First-principles data

According to PET-MAD-S 1.6 (machine-learned potential), Cl on the Br site (Cl$_\text{Br}$) (site 1 of 3) in KTl$_4$Br$_5$ [Immm] (1/15 substitution) has a substitution energy of -0.23 eV. According to HSE06, the (110) surface of TaNi2Al [Fm-3m] (8.4 Å film) (remark: doubtful: it includes the strain energy of another functional's geometry) has a surface energy of 2.23 J/m2. According to r2SCAN, ScBi$_2$Se$_4$Cl [C2/m] (remark: doubtful: it includes the strain energy of another functional's geometry) has a formation energy of -1.02 eV/atom. According to r2SCAN, the neutral Al self-interstitial (Al$_\text{i}$) in Ti$_2$AlSn [P4/mmm] (supercell size: 32 atoms, reference: pure elements) has a formation energy of 3.47 eV. At the TASK level, the (11-20) surface of wurtzite MgS [P63mc] (18.1 Å film) shows an electron affinity of 1.01 eV. At the LDA level, Nb3Au [Pm-3n] shows a density of states within about 0.4 eV of the Fermi level of 1.182 states/eV per atom. According to HSEsol, Zr$_4$Ta$_2$C$_5$ [C2/m] has a density of states within about 0.4 eV of the Fermi level of 0.233 states/eV per atom. At the r2SCAN level, a neutral Si vacancy in Pt5AlSi [P4/mmm] (28-atom cell, from the pure elements) (remark: doubtful) shows a formation energy of 4.43 eV.